Compound & Symmetry & Case & Theory & Distance between B and its nearest neighbor O in the +3 charge state [Å] & Distance between B and its nearest neighbor O in the +1 charge state [Å] & Distance between B and its nearest neighbor O in the -1 charge state [Å] & Distance between B and its nearest neighbor O in the -3 charge state [Å] \\
\hline
tetragonal zirconium silicate & #141 & boron interstitial (B_i) & hybrid DFT (HSE06) & 1.47 & 1.40 & 1.34 & 1.44 \\